Computed values

According to DFT-LDA, GaBP2 (P-4m2) (-0.8% uniaxial strain along [100]) has an E_strain of 0.687 meV/atom and an axial stress under uniaxial loading (tensile positive) of -1.697 GPa.
At the vdW-DF3-opt1 level, delafossite YCuO2 (R-3m) (-1% biaxial strain in the (11-20) plane) shows an E_strain of 2.873 meV/atom and an average in-plane stress (tensile positive) of -2.675 GPa.
According to MACE-MPA-0 (machine-learned potential), Cs2KZrOH5 (I4mm) (-1% uniaxial strain along [100]) has an E_strain of 0.190 meV/atom and an axial stress under uniaxial loading (tensile positive) of -0.288 GPa.
According to HSE12s, Ag5Sn (R32) (+3.6% biaxial strain in the (10-10) plane, other dimensions held) has an E_strain of 21.02 meV/atom and an average in-plane stress (tensile positive) of 4.716 GPa.
At the DFT (PBEsol) level, ordered In0.6Al0.4As (R3m) (+3% uniaxial strain along [0001]) shows an E_strain of 7.322 meV/atom and an axial stress under uniaxial loading (tensile positive) of 3.001 GPa.
At the r2SCAN+D3(BJ) level, Ti2Pt2S3Se5 (Pm) (+2.25% uniaxial strain along [001]) shows an E_strain of 0.768 meV/atom and an axial stress under uniaxial loading (tensile positive) of 0.549 GPa.
At the PET-OMat-S (machine-learned potential) level, GaBAs2 (R3m) (+0.5% biaxial strain in the (10-10) plane) shows an E_strain of 0.513 meV/atom and an average in-plane stress (tensile positive) of 0.909 GPa.
At the DFT (PBEsol) level, AlB2N3 (I-4m2) (+1% biaxial strain in the (001) plane) shows an E_strain of 2.592 meV/atom and an average in-plane stress (tensile positive) of 5.898 GPa.
At the DFT (PBEsol) level, KMgCuS2 (P2/c) (+1.5% shear strain between [001] and [010]) shows an E_strain of 0.259 meV/atom and a shear stress of 0.241 GPa.
At the r2SCAN meta-GGA level, Be2SnSiP4 (I-4) (+3% biaxial strain in the (001) plane, other dimensions held) shows an E_strain of 20.03 meV/atom and an average in-plane stress (tensile positive) of 5.497 GPa.
According to PBEsol+D3(BJ), MgO (Fm-3m) (+1.5% shear strain between [001] and [110]) has an E_strain of 1.274 meV/atom and a shear stress of 2.271 GPa.
According to PET-OMAD-S (machine-learned potential), AlB2N2P (I-4m2) (-1.5% uniaxial strain along [001]) has an E_strain of 2.035 meV/atom and an axial stress under uniaxial loading (tensile positive) of -4.654 GPa.